DFT results

compound & symmetry & system & method & remark & substitutional energy [eV] \\
\hline
NiBiF$_{5}$ & C2/c & Pb$_{\mathrm{Bi}}$, 1 out of 4 & hybrid DFT (HSE06) & not the ground state; doubtful: the cell isn't fully relaxed & 1.71 \\
BiBr & P-1 & Se$_{\mathrm{Bi}}$ (site 3 of 4), 1 out of 16 & r²SCAN+D3(BJ) & - & 0.06 \\
Y$_{3}$Pd$_{2}$Zn & P4/mmm & Li$_{\mathrm{Pd}}$, 1 out of 8 & WC & doubtful: it includes the strain energy of another functional's geometry & 1.83 \\
Y$_{6}$In$_{2}$CO & Fm-3m & S$_{\mathrm{O}}$, 1 out of 4 & DFT-PBEsol & - & 3.05 \\
LaAl$_{3}$O$_{6}$ & C2/c & Hf$_{\mathrm{La}}$, 1 out of 4 & hybrid DFT (HSE06) & - & 3.42 \\
SrTa$_{4}$O$_{11}$ & P6$_{3}$22 & Ir$_{\mathrm{Ta}}$ (site 2 of 2), 1 out of 8 & hybrid DFT (HSE06) & - & 8.80 \\
La$_{2}$Zr$_{2}$GeO$_{9}$ & C2/m & S$_{\mathrm{O}}$ (site 7 of 7), 1 out of 18 & DFT-PBEsol & - & 3.07 \\
SrAgSi & P63/mmc & K substituting for Sr, 1 in 8 & DFT-PBEsol & - & 1.92 \\
Sc$_{3}$AsS$_{2}$ & C2/m & P$_{\mathrm{As}}$, 1 out of 5 & DFT (r2SCAN) & - & -0.43 \\
Zr3Pt4Si4 & C2/m & Al substituting for Si (next to 6 Pt and 3 Zr), 1 in 12 & PET-MAD-S 1.6 (machine-learned potential) & - & -0.55 \\
alpha-PbO2-type SnO$_{2}$ & - & Pd$_{\mathrm{Sn}}$, 1 out of 8 & hybrid DFT (HSE06) & doubtful: it includes the strain energy of another functional's geometry & 4.60 \\
SrZrO$_{3}$ & Pnma & In$_{\mathrm{Zr}}$, 1 out of 8 & MACE-MPA-0 (machine-learned potential) & - & 6.30 \\
Al$_{6}$Ge$_{5}$ & R-3c & Cr$_{\mathrm{Al}}$, 1 out of 24 & hybrid DFT (HSE06) & doubtful: it includes the strain energy of another functional's geometry & 1.04 \\
γ-Ni$_{2}$SiO$_{4}$ & - & Li$_{\mathrm{Ni}}$, 1 out of 8 & hybrid DFT (HSE06) & doubtful: it includes the strain energy of another functional's geometry & 0.86 \\
Al2PSb & Pmc21 & Zn substituting for Al (site 2 of 2), 1 in 16 & DFT-PBEsol & - & 0.73 \\
CuC$_{2}$N$_{3}$ & Cmcm & Ge$_{\mathrm{C}}$, 1 out of 12 & r²SCAN+D3(BJ) & - & 1.85 \\